Crystal; Symmetry; Functional; Result
PS₄Sc₄; I4/m; r2SCAN; "Re ε_r at 633 nm wavelength 7.3; imaginary relative permittivity (2nk) at 633 nm 4.7"
beta-AgF₄K₂; -; r2SCAN; "mean K Bader volume 18.7 Å³; mean Ag Bader volume 16.9 Å³; mean F Bader volume 15.9 Å³"
C₁₄H₁₄O₆; P1̄; r2SCAN+rVV10 shifted to the HSE06 gap; "calculated offset of the absorption onset above the band gap 0.15 eV; threshold energy for direct absorption of 10 per micrometer 2.79 eV; direct-transition absorption coefficient α(589 nm) 0.00 per μm; photovoltaic efficiency limit of a 0.5 μm film from direct optical transitions 10.0 %"
BaAu11Ge; C2/m; r2SCAN; worst-axis resistivity scaling figure of merit ρ_0 × λ 23.6 ×10⁻¹⁶ Ω m²
AlZn; R3̄m; r2SCAN; volume 15.3 Å³/atom
CaF₃H; Cmce; r2SCAN; "mean Ca Bader volume 11.2 Å³; mean H Bader volume 0.8 Å³; mean F Bader volume 13.6 Å³"
Al₄IrPd₃; R3; r2SCAN; "imaginary part of the interband dielectric function at 0.5 eV 56; imaginary part of the interband dielectric function at 0.75 eV 26; imaginary part of the interband dielectric function at 1 eV 14; imaginary part of the interband dielectric function at 1.25 eV 17; imaginary part of the interband dielectric function at 1.5 eV 21; imaginary part of the interband dielectric function at 2 eV 19"
Rh₂Y₂Zn; Immm; r2SCAN; bulk modulus B 113 GPa
BaO₈Os₂; C2/m; r2SCAN+rVV10; "electron m* at 20° relative to [101] 1.6 m₀; conduction-band effective mass at 22° from the c axis 2.6 m₀; electron effective mass along b 7.2 m₀"
AgAuI₆; P1̄; r2SCAN+rVV10; volume 40.4 Å³/atom
Cl₉Cs₃V₂; P6₃/mmc; r2SCAN+U+rVV10; valence-band hole effective mass within the ab plane 7.3 m₀
In₃La₂Rh₄; Cmce; r2SCAN; "imaginary part of the interband dielectric function at 0.5 eV 66; imaginary part of the interband dielectric function at 0.75 eV 54; imaginary part of the interband dielectric function at 1 eV 48; imaginary part of the interband dielectric function at 1.25 eV 31; imaginary part of the interband dielectric function at 1.5 eV 23; imaginary part of the interband dielectric function at 2 eV 20"